Calculations on Sc2TiO5 (Cmc21) with DFT-r2SCAN yield a lattice thermal conductivity in its best direction at 300 K by the Boltzmann equation in r2SCAN of 9.38 W/(m K).
With DFT-r2SCAN, we obtain for rhombohedral MgHfO3 (R3c, no. 161) a lattice thermal conductivity in its best direction at 300 K by the Boltzmann equation in r2SCAN of 13.54 W/(m K).
Calculations on Cu2Ga2TeS3 (C2) with DFT-r2SCAN yield a lattice thermal conductivity in its best direction at 300 K by the Boltzmann equation in r2SCAN of 8.58 W/(m K).
With DFT-r2SCAN, we obtain for AgGaTe2 (I-42d) a lattice thermal conductivity in its best direction at 300 K by the Boltzmann equation in r2SCAN of 1.75 W/(m K).